Computed values

bytízite (Cu3SbSe3), geometry: r2SCAN by G0W0 from r²SCAN -> calculated minimum direct band gap 1.43 eV
rhombohedral NaV3(SO4)2(OH)6 (R-3m) by r²SCAN+SOC -> magnetocrystalline anisotropy constant -0.25 MJ/m³, magnetic anisotropy ΔE -0.13 meV per magnetic atom
orthorhombic RbCeHgTe3 (Cmcm) by r²SCAN+rVV10 -> Hg quadrupolar coupling magnitude 130 MHz, highest-frequency Hg NQR line 66.9 MHz
tetragonal SrAu2In6 (P4/mmm) by r²SCAN -> Au quadrupolar coupling magnitude 269 MHz, highest-frequency Au NQR line 134 MHz